Relaxed structures from a DFT study of one Ta atom on free-standing monolayer 1H-MoS2 with one S vacancy in the upper face, at 6% biaxial tension

They can include metastable forms and reference structures, such as a clean host or a free molecule. Learned potentials proposed many of the starting structures, and made any amorphous part.

A slab (Mo27S53Ta, net moment 1 μB), relaxed in r2SCAN+rVV10:
81
Lattice="15.1323 8.7367 0 -15.1323 8.7367 0 0 0 17" pbc="T T F"
S -5.034 3.164 6.938
S -1.71 3.163 6.931
S 6.449 5.639 6.931
S 11.7 8.929 6.946
S 1.991 14.323 6.911
S -1.401 14.412 6.899
S 1.664 2.952 6.995
S 9.747 5.732 6.986
S -9.969 5.754 7.005
S 3.285 5.807 6.996
S -6.694 5.885 6.999
S -0.012 5.895 7.007
S -3.359 5.988 6.986
S -11.692 8.649 6.988
S 8.505 8.647 7.048
S -8.381 8.707 6.993
S 1.728 8.713 7
S 5.096 8.673 7.003
S -5.027 8.803 7.005
S -1.661 8.801 7.005
S 3.516 11.518 6.984
S -10.177 11.551 7.011
S -6.801 11.597 7.013
S 0.118 11.567 7.013
S 6.801 11.585 7.004
S -3.353 11.702 7.024
S -0.035 17.385 8.132
Mo -1.875 1.405 8.488
Mo 3.306 3.887 8.514
Mo -6.698 3.954 8.506
Mo -0.029 3.976 8.51
Mo -3.377 4.099 8.504
Mo 7.973 6.505 8.506
Mo 4.952 6.723 8.51
Mo -8.35 6.793 8.508
Mo 1.667 6.809 8.511
Mo -5.027 6.886 8.508
Mo -1.682 6.888 8.508
Mo 10.289 7.55 8.498
Mo -10.062 9.615 8.512
Mo 3.443 9.631 8.508
Mo 6.764 9.644 8.506
Mo -6.742 9.69 8.509
Mo 0.066 9.677 8.51
Mo -13.194 9.801 8.498
Mo -3.346 9.767 8.512
Mo 10.116 10.12 8.501
Mo -8.549 12.517 8.509
Mo -1.555 12.545 8.511
Mo 1.893 12.459 8.503
Mo 5.15 12.535 8.504
Mo -5.141 12.568 8.508
Mo 0.394 15.05 8.479
Mo 3.491 15.416 8.504
Ta -2.091 16.078 8.494
S 1.665 2.94 10.027
S 9.754 5.736 10.02
S 3.288 5.809 10.025
S -6.694 5.883 10.016
S -0.016 5.895 10.013
S -3.358 5.984 10.027
S 8.516 8.649 9.957
S -11.701 8.657 10.03
S -8.38 8.706 10.025
S 1.73 8.715 10.02
S 5.097 8.675 10.013
S -5.029 8.8 10.015
S -1.66 8.8 10.016
S 11.732 8.91 10.041
S -10.178 11.549 10.009
S 3.516 11.524 10.025
S -6.8 11.598 10.005
S 0.121 11.573 10.001
S 6.8 11.585 10.007
S -3.354 11.705 9.998
S 5.159 14.488 10.005
S -1.721 3.133 10.069
S -5.033 3.158 10.07
S 6.453 5.64 10.087
S 1.957 14.331 10.078
S -1.393 14.467 10.101

A slab (Mo27S53Ta, net moment 3 μB), relaxed in r2SCAN+rVV10:
81
Lattice="15.1323 8.7367 0 -15.1323 8.7367 0 0 0 17" pbc="T T F"
S 11.762 9.304 6.556
S -1.659 3.34 6.759
S -1.503 14.303 6.754
S 1.719 2.975 6.883
S -5.073 3.079 6.936
S -3.38 6.013 6.924
S 0.046 5.991 6.932
S -11.732 8.643 6.92
S 1.883 14.352 6.932
S 6.681 5.737 7.035
S -6.736 5.832 6.99
S 3.372 5.853 6.976
S -8.429 8.672 6.969
S -5.065 8.762 6.99
S -1.661 8.816 6.994
S 1.758 8.777 7.018
S 3.486 11.549 7.034
S -10.119 11.595 6.977
S 0.075 11.583 7.036
S 5.095 14.467 7.018
S 5.15 8.717 7.07
S 6.779 11.542 7.058
S -6.77 11.605 7.054
S -3.432 11.636 7.06
S 8.461 8.605 7.165
S -0.066 17.349 7.442
S 10.225 5.913 7.548
Ta 12.636 7.519 7.832
Mo -1.734 1.468 8.181
Mo 1.796 1.042 8.356
Mo 0.031 4.038 8.374
Mo -3.354 4.103 8.395
Mo 10.207 9.903 8.438
Mo 0.162 15.098 8.387
Mo -6.705 3.908 8.502
Mo 3.34 3.891 8.452
Mo 5.02 6.749 8.527
Mo -8.401 6.762 8.497
Mo -5.055 6.845 8.478
Mo 1.711 6.846 8.482
Mo -1.672 6.89 8.458
Mo -10.11 9.636 8.462
Mo -6.788 9.632 8.496
Mo -3.378 9.703 8.519
Mo 0.047 9.696 8.523
Mo -8.501 12.532 8.525
Mo -1.686 12.534 8.493
Mo 1.817 12.507 8.527
Mo 5.117 12.541 8.55
Mo 3.404 15.45 8.489
Mo 6.824 9.637 8.601
Mo 3.447 9.667 8.559
Mo 8.198 6.585 8.712
Mo -5.16 12.453 8.663
Mo 10.778 7.12 9.57
S 12.056 9.094 9.84
S -1.936 14.652 9.813
S 1.636 2.925 9.901
S -1.643 3.154 9.859
S 0.017 5.898 9.942
S -11.827 8.71 9.942
S -4.962 3.046 9.95
S -6.711 5.839 10
S 3.316 5.8 9.99
S -3.352 5.937 9.962
S -8.46 8.675 9.995
S -5.077 8.726 10.004
S 1.725 8.727 10.031
S -1.667 8.753 10.007
S -10.191 11.561 9.976
S 0.039 11.629 10.005
S 1.779 14.442 10.021
S 5.082 14.517 10.007
S 6.488 5.674 10.101
S 8.782 8.586 10.109
S 5.114 8.675 10.061
S -6.884 11.454 10.052
S -3.366 11.579 10.056
S 3.46 11.574 10.065
S 6.817 11.602 10.052
S -5.607 14.082 10.444

A slab (Mo27S53Ta, net moment 3 μB), relaxed in r2SCAN+rVV10:
81
Lattice="15.1323 8.7367 0 -15.1323 8.7367 0 0 0 17" pbc="T T F"
S 3.311 6.027 6.92
S -8.258 8.591 6.921
S -1.712 2.939 6.975
S 1.576 2.938 7.012
S -6.687 5.754 6.963
S -3.37 5.824 6.965
S 6.674 5.774 6.971
S 10.047 5.803 6.959
S -0.039 5.865 6.995
S -11.793 8.635 7.021
S -5.023 8.714 6.959
S 8.374 8.7 6.953
S 11.749 8.727 6.969
S -1.701 8.754 6.956
S 1.639 8.803 6.963
S 5.037 8.766 6.96
S -6.796 11.63 6.971
S -3.414 11.637 6.951
S 3.36 11.64 6.966
S 6.733 11.622 6.958
S 10.077 11.605 6.97
S -0.043 11.66 6.967
S -1.713 14.547 6.964
S 1.693 14.518 6.979
S 5.064 14.506 6.996
S 4.839 2.793 7.099
Ta 0.815 0.506 7.754
Mo -3.396 3.886 8.476
Mo -0.098 3.947 8.522
Mo 6.668 3.85 8.49
Mo 3.268 4.278 8.521
Mo -8.331 6.711 8.483
Mo -5.034 6.769 8.466
Mo -1.714 6.832 8.473
Mo 5.022 6.846 8.466
Mo 8.361 6.766 8.457
Mo 11.731 6.775 8.458
Mo 1.645 6.9 8.483
Mo -9.798 9.429 8.52
Mo -6.693 9.663 8.465
Mo -3.374 9.707 8.458
Mo -0.04 9.74 8.467
Mo 3.345 9.728 8.466
Mo 6.72 9.697 8.46
Mo 10.038 9.661 8.472
Mo 13.297 9.78 8.506
Mo -5.094 12.595 8.455
Mo -1.748 12.6 8.465
Mo 1.668 12.589 8.472
Mo 5.061 12.571 8.473
Mo 8.416 12.569 8.469
Mo -0.026 15.36 8.489
Mo 3.374 15.415 8.521
Mo 3.024 1.751 8.645
S -0.072 17.427 9.82
S -1.755 2.949 10.014
S 4.95 2.857 9.997
S -6.675 5.748 9.98
S -3.38 5.83 9.976
S 6.693 5.796 9.966
S 10.047 5.801 9.951
S -0.055 5.903 9.988
S -5.014 8.719 9.966
S 8.366 8.694 9.968
S 11.682 8.688 10
S -1.709 8.765 9.973
S 1.639 8.817 9.979
S 5.044 8.771 9.967
S -6.766 11.635 9.965
S -3.419 11.635 9.964
S 3.359 11.631 9.975
S 6.737 11.611 9.975
S 10.072 11.6 9.97
S -0.052 11.66 9.967
S -1.765 14.509 9.994
S 1.675 14.483 10.007
S 5.088 14.474 9.986
S 1.691 3.203 10.08
S 3.343 6.066 10.054
S -11.52 8.6 10.078
S -8.208 8.599 10.053

A slab (Mo27S53Ta, net moment 3 μB), relaxed in r2SCAN+rVV10:
81
Lattice="15.1323 8.7367 0 -15.1323 8.7367 0 0 0 17" pbc="T T F"
S 1.697 3.192 6.901
S -1.917 14.407 6.901
S 5.073 2.949 7.043
S 3.391 5.955 7.026
S -11.621 8.72 6.97
S -3.463 11.559 7.026
S -0.018 11.604 7.043
S 1.77 14.44 6.969
S -5.039 2.909 7.104
S -1.683 2.92 7.078
S -10.064 5.81 7.071
S -6.733 5.813 7.094
S -3.382 5.816 7.087
S 10.022 5.813 7.065
S -0.024 5.887 7.065
S 6.722 5.855 7.065
S -8.395 8.74 7.079
S -5.08 8.698 7.078
S -1.709 8.724 7.065
S 11.762 8.733 7.078
S 1.685 8.767 7.063
S 5.059 8.786 7.078
S 8.404 8.756 7.087
S -6.751 11.63 7.063
S 3.366 11.636 7.079
S 6.731 11.66 7.094
S -15.057 8.692 7.332
Mo 1.972 1.267 8.306
Mo -0.112 15.13 8.306
Mo 0.009 3.942 8.539
Mo 3.4 4.024 8.494
Mo -11.752 6.785 8.539
Mo -1.786 12.516 8.494
Mo -3.41 15.494 8.539
Mo -1.727 0.997 8.612
Mo -6.726 3.883 8.601
Mo -3.355 3.888 8.59
Mo 6.725 3.905 8.56
Mo -8.415 6.797 8.588
Mo -5.059 6.78 8.595
Mo -1.703 6.809 8.577
Mo 1.688 6.846 8.558
Mo 8.384 6.806 8.576
Mo 5.052 6.851 8.567
Mo -10.071 9.734 8.559
Mo -6.74 9.698 8.585
Mo -3.407 9.672 8.567
Mo -0.019 9.696 8.56
Mo 3.364 9.724 8.585
Mo 6.73 9.728 8.595
Mo 10.088 9.698 8.59
Mo -5.085 12.588 8.558
Mo 1.667 12.59 8.559
Mo 5.039 12.625 8.588
Ta -14.552 8.401 9.716
S 1.751 3.014 9.964
S 5.031 2.967 10.028
S -11.891 8.751 10.035
S -0.055 11.632 10.028
S -1.735 14.449 9.964
S 1.608 14.658 10.035
S -5.034 2.906 10.093
S -1.631 2.912 10.098
S -10.11 5.837 10.074
S -6.74 5.823 10.099
S -3.364 5.823 10.094
S 6.714 5.841 10.071
S 0.003 5.857 10.056
S 3.376 5.894 10.054
S -8.427 8.749 10.081
S -5.067 8.719 10.089
S -1.701 8.738 10.071
S 8.407 8.737 10.094
S 11.795 8.692 10.097
S 1.669 8.757 10.073
S 5.048 8.765 10.089
S -6.75 11.649 10.073
S -3.417 11.602 10.054
S 3.341 11.66 10.081
S 6.72 11.661 10.099
S -5.071 14.542 10.056

A slab (Mo27S53Ta, net moment 3 μB), relaxed in r2SCAN+rVV10:
81
Lattice="15.1323 8.7367 0 -15.1323 8.7367 0 0 0 17" pbc="T T F"
S 1.626 2.9 6.901
S -6.717 5.833 6.928
S -0.008 5.844 6.942
S 3.358 5.813 6.905
S 6.733 5.813 6.9
S -3.379 5.884 6.943
S -11.795 8.682 6.902
S -8.409 8.73 6.905
S -1.673 8.748 6.925
S 1.696 8.728 6.928
S 5.061 8.709 6.91
S 8.418 8.741 6.918
S -5.05 8.757 6.91
S -10.102 11.634 6.907
S 3.414 11.593 6.946
S 6.745 11.64 6.926
S -6.722 11.655 6.9
S -3.343 11.655 6.918
S 5.071 14.533 6.944
S -5.028 14.568 6.926
S -5.037 2.959 6.971
S -1.757 3 7.033
S 11.871 8.748 6.962
S 0.051 11.626 6.972
S 1.737 14.44 7.037
S -1.61 14.666 6.967
Ta -0.58 17.127 7.284
Mo -6.73 3.897 8.44
Mo 3.35 3.877 8.408
Mo -8.385 6.798 8.423
Mo -5.054 6.842 8.432
Mo -1.692 6.835 8.44
Mo 1.697 6.798 8.422
Mo 5.053 6.77 8.404
Mo 8.407 6.788 8.412
Mo -13.408 9.722 8.387
Mo -10.09 9.689 8.409
Mo -6.732 9.72 8.404
Mo -3.366 9.718 8.414
Mo 0.014 9.688 8.439
Mo 3.402 9.662 8.433
Mo 6.733 9.689 8.415
Mo 10.061 9.727 8.441
Mo -8.411 12.611 8.399
Mo -5.041 12.62 8.411
Mo -1.669 12.588 8.439
Mo 5.082 12.579 8.442
Mo -0.015 3.928 8.459
Mo -3.404 4.014 8.504
Mo 11.741 6.788 8.46
Mo 1.784 12.507 8.506
Mo 3.411 15.484 8.462
Mo -1.983 1.25 8.69
Mo 0.119 15.123 8.696
S -0.08 17.42 9.667
S 1.678 2.909 9.921
S -10.021 5.804 9.935
S -6.724 5.847 9.934
S 3.375 5.806 9.911
S 6.726 5.804 9.906
S 0.018 5.874 9.933
S -11.763 8.723 9.921
S -8.406 8.749 9.912
S 1.703 8.714 9.934
S 5.073 8.688 9.921
S 8.385 8.731 9.921
S -5.061 8.779 9.92
S -1.688 8.758 9.934
S -10.098 11.637 9.896
S -3.367 11.631 9.919
S 6.747 11.622 9.936
S -6.733 11.653 9.905
S -5.074 14.541 9.928
S -5.079 2.942 9.956
S -3.394 5.945 9.972
S 11.609 8.714 10.033
S 3.46 11.548 9.973
S 0.013 11.598 9.956
S -1.774 14.44 10.026
S -1.704 3.176 10.096
S 1.92 14.397 10.1

A slab (Mo27S53), relaxed in r2SCAN+rVV10:
80
Lattice="15.1323 8.7367 0 -15.1323 8.7367 0 0 0 17" pbc="T T F"
S -1.739 3.007 6.973
S 1.719 3.009 6.973
S -6.737 5.817 7.015
S -0.01 5.833 7.019
S 6.718 5.817 7.015
S -3.392 5.851 7.009
S 3.372 5.852 7.009
S -11.66 8.711 6.973
S -8.372 8.721 7.008
S -5.054 8.724 7.016
S -1.694 8.72 7.015
S 1.675 8.72 7.015
S 5.034 8.725 7.016
S 8.352 8.721 7.008
S 11.641 8.711 6.972
S -6.729 11.636 7.015
S -3.397 11.6 7.009
S -0.01 11.598 7.022
S 3.377 11.601 7.009
S 6.709 11.636 7.015
S -10.063 11.656 7.021
S 10.044 11.656 7.021
S -5.072 14.538 7.018
S -1.76 14.453 6.974
S 1.74 14.454 6.975
S 5.052 14.539 7.019
S -0.008 17.463 7.68
Mo -13.216 9.835 8.417
Mo 13.199 9.833 8.417
Mo -0.011 15.243 8.42
Mo -3.401 3.93 8.513
Mo -0.01 3.897 8.51
Mo 3.382 3.93 8.513
Mo -8.4 6.786 8.517
Mo -5.062 6.794 8.522
Mo -1.702 6.795 8.517
Mo 1.683 6.796 8.517
Mo 5.043 6.795 8.522
Mo 8.38 6.786 8.516
Mo -10.031 9.69 8.513
Mo -6.72 9.697 8.522
Mo -3.378 9.682 8.522
Mo -0.01 9.673 8.517
Mo 3.358 9.682 8.522
Mo 6.701 9.697 8.521
Mo 10.012 9.69 8.512
Mo -8.397 12.618 8.517
Mo -5.059 12.591 8.516
Mo -1.729 12.553 8.514
Mo 1.708 12.554 8.514
Mo 5.039 12.591 8.517
Mo 8.378 12.618 8.517
Mo -3.395 15.507 8.51
Mo 3.376 15.507 8.511
S -1.732 2.927 10.001
S 1.712 2.929 10.002
S -6.739 5.816 10.025
S -3.388 5.84 10.026
S -0.01 5.82 10.008
S 3.369 5.841 10.026
S 6.72 5.816 10.025
S -11.733 8.746 10.002
S -8.383 8.723 10.026
S -5.054 8.724 10.028
S -1.693 8.718 10.025
S 1.673 8.719 10.025
S 5.034 8.724 10.028
S 8.364 8.724 10.026
S 11.714 8.745 10.002
S -10.075 11.649 10.006
S -6.729 11.638 10.025
S -3.39 11.609 10.026
S -0.01 11.611 10.007
S 3.37 11.609 10.027
S 6.71 11.638 10.025
S 10.056 11.649 10.006
S -5.062 14.545 10.008
S -1.696 14.5 10.003
S 1.676 14.501 10.003
S 5.042 14.545 10.008
